Computed values

ordered W0.5Mo0.5S1.5Te0.5 (#156) by PET-OMat-S+D3(BJ) (machine-learned potential) (remark: without LO-TO splitting) → highest Γ-point phonon frequency 449 cm^-1